Computed values

According to r²SCAN+rVV10, a surface O atom (bonded to 3 Al, and to Zr of the adsorbate; 0.1 Å below the adsorbate-free surface's top heavy atom; one of 3 alike) beside intact adsorbed Zr(NMe2)4 on clean (0001) face of Al2O3 in the alpha phase (coverage 0.73 per nm²) has a shortest O–Al bond of 1.78 Å, a distance from O to its farthest bonded Al neighbor of 1.97 Å and a r(O_surf–Zr_ads) of 2.38 Å. According to DFT-HSE06, substitutional F on the O site in amorphous In-Ga-O (In:Ga = 3:1) (at an O site originally bonded to In at 2.13 Å, In at 2.21 Å, In at 2.31 Å, In at 2.64 Å, Fermi level at the conduction band minimum, against ½F2 and ½O2) (remark: a learned potential made the glass; not checked against measurements; one site in one model) has a formation energy in charge state +1 of -1.89 eV. According to DD-PBE0 on HSE06 geometries, the C(Si)–V(N) center in β-Si3N4 (charge 0, spin 1/2, on the N site with 3 Si at a mean 1.73 Å, about Cs symmetry, nucleus: N with 1 C at 1.45 Å and 2 Si at 1.76 Å, 1.45 Å from the atom with the most spin) has a ¹⁴N Fermi contact hyperfine constant of 20.2 MHz, a ¹⁴N anisotropic hyperfine constant b (A∥ = a + 2b) of 4.36 MHz and a spin density integrated over the atom's Voronoi cell of 0.087 electrons. At the LDA on r²SCAN+rVV10 geometries level, a polar Pca2_1 Hf0.5Zr0.5O2(001) slab between the (110) faces of two tungsten electrodes shorted together (8 cation planes thick, ordered alloy, bcc W strained to fit the film, abrupt single-domain model, polarization counted from cubic fluorite, with 1 O removed for each outermost cation at its top interface, at the top electrode) (remark: the same calculation in r2SCAN+rVV10 missed its lab check; includes any change in the interface's bonding) shows a switching-induced shift of the electron injection barrier (P away from minus toward the electrode) of 0.86 eV.